First-principles data

[DFT-r2SCAN] O vacancy with added Cl near the interface of Al2O3 on In0.5Ga0.5As(001) terminated by As, a-Al2O3 region, 1.0 Å from interface 1 (top face of As-terminated In0.5Ga0.5As(001) facing Al2O3) (remark: one site in one model; one charge is only metastable; the glass itself may hold the carrier; the same calculation in HSE06 missed its lab check): thermodynamic charge transition level ε(+1/0) referenced to the In0.5Ga0.5As valence band maximum = 0.62 eV
[TASK] interstitial H near the interface of pseudomorphic In0.5Ga0.5As on InP(001), 8.9 Å into the In0.5Ga0.5As from interface 1, bonded to 1 As at charge +1, bonded to 1 Ga at charge -1 (remark: one site in one model; a metastable level in HSE06; the same calculation in HSE06 missed its lab check): thermodynamic charge transition level ε(0/-1) referenced to the In0.5Ga0.5As valence band maximum = 0.31 eV